Simulation summary

According to HSE06 ΔSCF on r²SCAN+rVV10 geometries, a C atom (in C12H30N4W; bonded to 3 H and N; C-N 1.47 Å; one of 3 alike) of reacted W(NtBu)2(NMe2)2 (turned into C12H31N4OW (with OH from the slab, on Hf and O)) on hydroxylated m-HfO2(-111) with terminal and bridging OH coverages of 2.3 and 2.3 nm⁻² (surface coverage 0.57 nm⁻²) (remark: not checked against measurements; other products may be lower) has a C 1s core-level shift relative to C bonded to 3 H and N in gas-phase W(NtBu)2(NMe2)2 of -0.69 eV.
According to DFT-r2SCAN, a Ga atom (bonded to 4 O; 3.40 Å from the defect) at an O vacancy with one H 4.6 Å away (charge +1; as H on metal; the missing O was bonded to 1 In and 3 Zn; the metals nearest to the vacant site are Zn at 1.9 Å, Zn at 2.3 Å, In at 2.6 Å, Zn at 2.9 Å and Ga at 3.2 Å) in a-InGaZnO4 model prepared by cooling at 270 K/ps (remark: such values missed their lab check; a learned potential made the glass; includes a lasting rearrangement of the glass) has a ⁷¹Ga quadrupole coupling constant (C_Q) of 32.1 MHz and an EFG tensor asymmetry of 0.26.
According to DFT-r2SCAN, C on O's site next to La on Zr's site in HfZrO4 [Pc] (polar orthorhombic phase, Hf and Zr in alternate (001) planes, charge 0, at a 3-fold site of O, C1 symmetry, atom: the defect's C, with 1 O, 1 Hf, 2 Zr and 1 La as neighbours) has an on-site IFC along the stiffest principal axis (rest of the lattice fixed) of 26.5 eV/Å², an on-site IFC (intermediate axis, other atoms fixed) of 22.8 eV/Å² and an on-site IFC (softest axis, other atoms fixed) of 7.00 eV/Å².
At the harmonic transition-state theory on RPBE//rev-vdW-DF2 level, the reaction Ni(dmap)2* → Ni(CH3N(CH3)CH2C(CH3)O)(dmap)* + H* on Ni/Si-terminated NiSi(111) precovered with 7.8 Ni per nm² (1.54 nm² cell, dmap: 1-dimethylamino-2-propoxide) (remark: the barrier may be too high, as the path starts above the reactants' lowest state; may be too fast, as any rise to the separated fragments isn't counted) shows a log10 k_fwd (s⁻¹) at 200 °C of 0.1, a log10 k_fwd (s⁻¹) at 300 °C of 2.3, a log10 k_fwd (s⁻¹) at 400 °C of 4.0 and a log10 of the reactive sticking probability at 300 °C of -8.2.
According to HSE06-D3(BJ)//r²SCAN+rVV10, the etch step PF3(g) → F (on 2 Mg) + PF2 (on 2 Mg and 1 O), with the surface's Mg-O parted (PF3 breaking its P-F bond) on pristine MgO(100) (simulation box with 1.41 nm² in-plane area) (remark: the saddle covers only a later part of the step; the saddle may be that of another motion) has a theoretical HOMO–LUMO gap of the thin slab at the transition state, including surface states of 4.81 eV.
According to r²SCAN+rVV10, an isolated Al adatom on Pt(111) under 3% biaxial compressive strain has a closest Pt separation at the diffusion saddle point (lowest-barrier hop) of 2.35 Å, an elevation above the unadsorbed surface's outermost atom at the activated state of the easiest hop of 1.88 Å, an atoms-in-molecules (AIM) charge at the saddle point of the minimum-barrier hop of 1.44 e and an unsigned Hirshfeld spin moment of the adatom in the transition state for the easiest hop of 0.18 μB.
According to r²SCAN with HSE06 band edges, Mn on Zn's site in zinc-blende ZnS [F-43m] (in the growth that favours it most, with chemical potentials relative to the elements of -2.27 eV for Mn and -1.85 eV for Zn) (remark: not checked against measurements) has a ΔEf(q = 0) with the Fermi energy at the VBM of 0.14 eV, a ΔEf(q = -1) with the Fermi energy at the VBM of 4.20 eV and a defect formation energy E^f for a mid-gap Fermi level of 0.14 eV.
According to r²SCAN+rVV10, the Cu_{i} defect in Al4Sb3As [P-43m, cubic] (chemically ordered alloy) (remark: the spin is unsure; a lower state may be missing) has a number of unpaired electrons (q = +1) of 0.0, a number of unpaired electrons (q = 0) of 1 and an on-site magnetic moment of Cu in the 0 charge state, integrated over the PAW sphere of 0.12 μB.
At the r²SCAN+rVV10 level, a C atom (in C8H13Pt; bonded to 3 H and Pt; one of 2 alike) of reacted Pt(MeCp)Me3 (split into C8H13Pt (on Ge) and CH3 (on Ge)) on unpassivated germanium (100) in the p(2×2) tilted-dimer structure (surface coverage 0.78 nm⁻²) (remark: other products may be lower) shows a d(C–H) of 1.09 Å, a d(C–Pt) of 2.08 Å and a vertical distance above the highest heavy atom of the adsorbate-free surface of 2.4 Å.
According to r²SCAN on HSE06 geometries, a Bi_{Si}-V_{Si} pair in diamond cubic elemental silicon (charge 0, spin 1/2, about Cs symmetry, nucleus: Si with 4 Si at 2.36 Å, 3.84 Å from the atom with the most spin, mean of 2 alike) (remark: the ground state is unsure; may be spin-contaminated) has an integrated spin magnetization in the atom's Voronoi volume of 0.033 electrons.
According to ωB97M-V//ωB97X-D3(BJ), gaseous V(NHMe)4 (name: tetrakis(methylamido)vanadium) has a V 3d component of the MO hosting the attached electron after geometry relaxation of the anion of 65 %, a N 2p component of the MO hosting the attached electron after geometry relaxation of the anion of 28 % and an RMS radius of the excess-electron orbital in the relaxed anion of 1.6 Å.
According to LAK on r²SCAN geometries, the 102 O atoms in a-In–Ga–Zn–O with cation ratio In:Ga:Zn = 3:2:1 (defect-free, melt-quenched sample 5) (remark: such values missed their lab check; a learned potential made the glass) has a mean abs(C_Q) of O-17 over all sites of 3.38 MHz, an average absolute nuclear quadrupole coupling constant (C_Q) of ¹⁷O for the 48 sites with 3-fold metal coordination of 4.45 MHz, an average absolute nuclear quadrupole coupling constant (C_Q) of ¹⁷O for the 51 sites with 4-fold metal coordination of 2.44 MHz and an average absolute nuclear quadrupole coupling constant (C_Q) of ¹⁷O for the 3 sites with 5-fold metal coordination of 2.33 MHz.